We ran HSE06 on tetragonal MnMoO4 (I-4) and found that its calculated E_gap is 4.3 eV.
When tetragonal GeMnOS (P4/nmm) is calculated with HSE06, the calculated E_gap is 0.0 eV.
We ran r2SCAN on orthorhombic AlAu3Zn (Cmcm) and found that its calculated E_gap is 0.0 eV.
We ran HSE06 on monoclinic SnH5C2PO3 (Cc) and found that its calculated E_gap is 5.1 eV.
When hexagonal Ag2Ba (P6/mmm) is calculated with r2SCAN, the calculated E_gap is 0.0 eV.
When triclinic Cl8Li2OsPb (P-1) is calculated with HSE06, the calculated E_gap is 1.4 eV.
When orthorhombic NaNiS3U (Cmcm) is calculated with HSE06, the calculated E_gap is 1.5 eV.
We ran HSE06 on C24H24N2O12 (P-1) and found that its calculated E_gap is 2.1 eV.
We ran HSE06 on rhombohedral Ba2CuFO2 (R-3m) and found that its calculated E_gap is 3.9 eV.
When MgZrPt2Sb2 (I-42d) is calculated with HSE06, the calculated E_gap is 0.6 eV.
We ran HSE06 on MgFeCr4O8 (Cm) and found that its calculated E_gap is 2.8 eV.
We ran HSE06 on monoclinic LiPaTe4Tl2 (P2/m) and found that its calculated E_gap is 0.9 eV.
We ran HSE06 on triclinic BrCl6K2Nb (P1) and found that its calculated E_gap is 1.7 eV.
When trigonal CrGaMnN (P-3m1) is calculated with r2SCAN, the calculated E_gap is 0.0 eV.
When RuIrS4 (P21/c) is calculated with HSE06, the calculated E_gap is 0.0 eV.
We ran HSE06 on triclinic MgB4O5(OH)4·7H2O (P-1) and found that its calculated E_gap is 7.2 eV.